Calculated properties

Compound  Symmetry  Theory  Bulk modulus [GPa]
ordered Sn0.5Ge0.25Si0.25O2  P-1, no. 2  rigid-ion Morse (force field)  247